First-principles data

Q: What does PBEsol give for CaS<sub>2</sub>Sr (R-3m) (+1% (10-10) biaxial strain)?
A: The energy relative to the unstrained cell is 1.646 meV/atom and the mean in-plane stress, positive in tension is 1.089 GPa.

Q: What does PET-OMat-S (machine-learned potential) give for MnFeZn4 (P4/mmm) (-0.8% uniaxial strain along [100])?
A: The energy relative to the unstrained cell is 0.218 meV/atom and the uniaxial stress, positive in tension is -0.707 GPa.

Q: What does r2SCAN give for Mg<sub>3</sub>S<sub>5</sub>Se<sub>2</sub>Zn<sub>4</sub> (R3m) (strained +1.2% in shear between [0001] and [11-20])?
A: The energy relative to the unstrained cell is 0.191 meV/atom and the shear stress is 0.234 GPa.

Task: estimate the PBEsol result for CuAu-type copper indium sulfide (-0.5% (001) biaxial strain).
Answer: energy relative to the unstrained cell 0.250 meV/atom and mean in-plane stress, positive in tension -0.390 GPa

Task: estimate the optB88-vdW result for BeZnS2 (P-4m2) (+3% uniaxial strain along [001], other dimensions held).
Answer: energy relative to the unstrained cell 5.631 meV/atom and uniaxial stress, positive in tension 3.700 GPa

Q: What does r²SCAN+rVV10 give for Mg2Ge2PBi3 (C2) (+2.25% shear strain between [001] and [010])?
A: The energy relative to the unstrained cell is 0.770 meV/atom and the shear stress is 0.394 GPa.

Task: estimate the SevenNet-0 (machine-learned potential) result for GeLu<sub>2</sub>MgO<sub>6</sub> (R3) (-1.2% (0001) biaxial strain).
Answer: energy relative to the unstrained cell 3.625 meV/atom and mean in-plane stress, positive in tension -4.250 GPa

Q: What does GFN1-xTB (tight binding) give for 2H-silicon carbide (-0.75% (11-20) biaxial strain)?
A: The energy relative to the unstrained cell is 1.860 meV/atom and the mean in-plane stress, positive in tension is -3.527 GPa.